Computed values

Formula & Case & Functional & Remark & Change in specific resistance relative to the clean grain boundary [fΩ m²] & Resistance-area product [fΩ m²] & Mean electron reflectivity [%] & Area-normalised Landauer conductance, G/A [×10¹⁵ S/m²] \\
\hline
Ti-for-Sc substitution at the Σ11 (113)[1-10] STGB of L1₂-ordered Al3Sc & areal solute density 1.81 atoms/nm² & LAK + Landauer transport & the same calculation in r2SCAN missed its lab check on pure metals' clean boundaries; may not be converged & -0.070 & 1.70 & 49.3 & 0.2893 \\
H at the Σ3(112)[1-10] symmetric tilt GB in fcc Al & interstitial segregant, 2.56 atoms/nm² of boundary & r2SCAN + Landauer transport & this method missed its lab check on pure metals' clean boundaries; may not be converged & 0.057 & 0.396 & 35.9 & 0.9068 \\
Mo substituting for Ni at the Σ9 (221)[1-10] symmetric tilt grain boundary in CsCl-type NiAl & 4.06 solute atoms per nm² & r2SCAN + Landauer transport & this method missed its lab check on pure metals' clean boundaries; a lower structure may exist; may not be converged & 0.28 & 1.40 & 59.7 & 0.4267 \\
Ti at the Σ27 (115)[1-10] symmetric tilt grain boundary in fcc Cu & substituting for Cu, 1.0 solute atoms per nm² & r2SCAN + Landauer transport & this method missed its lab check on pure metals' clean boundaries; may depend on the cell's size; may not be converged; the boundary changed form in its last relaxation & 0.156 & 0.277 & 23.8 & 0.8600 \\
Al at the (114)[1-10] Σ9 STGB of fcc Rh & substituted for Rh, areal solute concentration 0.82 atoms/nm² & r2SCAN + Landauer transport & this method missed its lab check on pure metals' clean boundaries; may not be converged & 0.009 & 0.418 & 49.8 & 1.191 \\
Al on Si sites of the (131) twin boundary in the C54 polymorph of TiSi2 & 2.74 solute atoms per square nanometre, a-axis shortest, c-axis longest & PBEsol + Landauer transport & the same calculation in r2SCAN missed its lab check on pure metals' clean boundaries; may not be converged & -0.36 & 1.56 & 49.3 & 0.3158 \\
Ni at the Σ7 (0001) twist grain boundary in hcp Ru & substituting for Ru, 0.75 solute atoms per nm² & LAK + Landauer transport & the same calculation in r2SCAN missed its lab check on pure metals' clean boundaries; may not be converged & -0.007 & 0.626 & 51.5 & 0.8221 \\
Zn substituting for Al at the Σ5 (310)[001] symmetric tilt grain boundary in θ-CuAl2 & 1.1 solute atoms per nm² & LAK + Landauer transport & the same calculation in r2SCAN missed its lab check on pure metals' clean boundaries; may include another fault beside the boundary; may not be converged & 0.010 & 0.534 & 32.7 & 0.6121 \\
MnP-type NiSi (101) twin boundary with Ru in place of Ni & areal solute density 0.99 atoms/nm² & LAK + Landauer transport & the same calculation in r2SCAN missed its lab check on pure metals' clean boundaries; a lower structure may exist; the solute hardly binds there; the solute's site lies off the boundary plane; may not be converged & 0.42 & 2.17 & 57.3 & 0.2641 \\
scandium at the (110) twist boundary (Σ3) of bcc molybdenum & substituted for Mo, areal solute concentration 1.19 atoms/nm² & r2SCAN + Landauer transport & this method missed its lab check on pure metals' clean boundaries; the solute hardly binds there; the solute's site lies off the boundary plane; the solute changed the boundary's structure; may not be converged & 0.115 & 0.875 & 50.3 & 0.5750 \\
O at the symmetric Σ5 (310)[001] tilt GB in W (bcc) & interstitial segregant, 1.26 atoms/nm² of boundary & PBEsol + SOC + Landauer transport & the same calculation in r2SCAN missed its lab check on pure metals' clean boundaries; may not be converged & 0.22 & 1.46 & 54.0 & 0.3707 \\